compound & method & remark & Sc–Br distance in the transition state, breaking bond [Å] & Br-Al separation at the saddle point for the nascent bond [Å] & abs(ν$_{imag}$) at the TS, rigid slab [cm^-1] & q$_{Bader}$(ads) at the TS [e] & ZPE correction to the forward barrier [eV] \\
\hline
conversion of adsorbed ScBr3 and adsorbed AlCl2 into adsorbed AlBrCl2 and adsorbed ScBr2 on Al/Sc-terminated Al3Sc(111) & rev-vdW-DF2 & the barrier may be too low, as DFT didn't follow the whole path & 3.21 & 2.57 & 30 & -0.90 & -0.01 \\